{"compound": "CoAl2O4", "space_group": "Fd-3m", "system": "-2.4% uniaxial strain along [110]", "method": "rigid-ion Morse (force field)", "energy relative to the unstrained cell [meV/atom]": 4.132, "uniaxial stress, positive in tension [GPa]": -6.003}
{"compound": "brucite MgH2O2", "space_group": "#164", "system": "applied [0001]–[1-100] shear of +4.5%", "method": "PBE+D3(BJ)", "energy relative to the unstrained cell [meV/atom]": 1.422, "shear stress [GPa]": 1.246}
{"compound": "LiIO3", "space_group": "P63", "system": "+1% uniaxial strain along [0001]", "method": "PBEsol", "energy relative to the unstrained cell [meV/atom]": 0.105, "uniaxial stress, positive in tension [GPa]": 0.582}
{"compound": "NiRu", "space_group": "#166", "system": "(0001) in-plane biaxial strain of +1%", "method": "SevenNet-0 (machine-learned potential)", "energy relative to the unstrained cell [meV/atom]": 3.637, "mean in-plane stress, positive in tension [GPa]": 4.572}
{"compound": "Ge3N4", "space_group": "I-43d", "system": "-0.75% biaxial strain in the (111) plane", "method": "PET-OMAD-S (machine-learned potential)", "energy relative to the unstrained cell [meV/atom]": 1.672, "mean in-plane stress, positive in tension [GPa]": -3.202}
{"compound": "ordered Sn0.5Ge0.5O2", "space_group": "#31", "system": "applied [001]–[100] shear of +3.38%", "method": "rigid-ion Morse (force field)", "energy relative to the unstrained cell [meV/atom]": 4.467, "shear stress [GPa]": 3.975}
{"compound": "InLiSeTe", "space_group": "#24", "system": "(001) in-plane biaxial strain of -0.75%", "method": "MACE-MPA-0 (machine-learned potential)", "energy relative to the unstrained cell [meV/atom]": 0.334, "mean in-plane stress, positive in tension [GPa]": -0.240}
{"compound": "Ti2ZrHf2N5", "space_group": "#160", "system": "ε_biax = +1.5% in the (0001) plane, all other strains zero", "method": "PET-OMat-S (machine-learned potential)", "energy relative to the unstrained cell [meV/atom]": 8.533, "mean in-plane stress, positive in tension [GPa]": 8.042}
{"compound": "Ba4PbTi5O15", "space_group": "P4/mmm", "system": "+0.75% biaxial strain in the (001) plane", "method": "PET-MAD-S 1.6 (machine-learned potential)", "energy relative to the unstrained cell [meV/atom]": 1.432, "mean in-plane stress, positive in tension [GPa]": 2.392}
{"compound": "stannite-type SnZnCu2S4", "system": "applied [110]–[001] shear of +2.25%", "method": "PBEsol", "energy relative to the unstrained cell [meV/atom]": 1.287, "shear stress [GPa]": 0.948}
{"compound": "ZnGaInO4", "space_group": "#160", "system": "(0001) in-plane biaxial strain of +2.4%", "method": "PBE", "energy relative to the unstrained cell [meV/atom]": 9.602, "mean in-plane stress, positive in tension [GPa]": 5.166}
{"compound": "ZrHfGe2O8", "space_group": "#82", "system": "ε_biax = -3% in the (001) plane, all other strains zero", "method": "PBEsol", "energy relative to the unstrained cell [meV/atom]": 36.99, "mean in-plane stress, positive in tension [GPa]": -20.23}
{"compound": "wurtzite MgO", "system": "applied [11-20]–[1-100] shear of +4.5%", "method": "PBEsol", "energy relative to the unstrained cell [meV/atom]": 3.428, "shear stress [GPa]": 2.021}
{"compound": "MnNi6O8", "space_group": "#166", "system": "(0001) in-plane biaxial strain of +1%", "method": "PET-OMat-S (machine-learned potential)", "energy relative to the unstrained cell [meV/atom]": 1.864, "mean in-plane stress, positive in tension [GPa]": 2.918}
{"compound": "Co2FeWP2", "space_group": "#26", "system": "ε_biax = -4.5% in the (001) plane, all other strains zero", "method": "PBE", "remark": "doubtful", "energy relative to the unstrained cell [meV/atom]": 93.88}
{"compound": "Zn2AsBr", "space_group": "#156", "system": "ε_biax = +3% in the (11-20) plane, all other strains zero", "method": "LDA", "energy relative to the unstrained cell [meV/atom]": 8.946, "mean in-plane stress, positive in tension [GPa]": 2.046}